At the r²SCAN+rVV10 level, the reaction O-H* + Zr(OMe)4 → O-Zr(OMe)3* + MeOH (first ligand exchange) on hydroxylated α-Al₂O₃ (0001) with a bridging OH density of 15.3 nm⁻² (1.37 nm² supercell) (remark: not checked against measurements) shows an adsorption energy before reaction (negative if bound) of -2.08 eV, a reaction energy (from the separated reactants to the separated products) of -1.47 eV, a reaction energy (from the separated reactants to the separated products, at the best site found) of -1.57 eV, a reaction energy (from the separated reactants to the adsorbed products, before desorption) of -2.33 eV and a desorption energy of the gaseous product of 0.86 eV.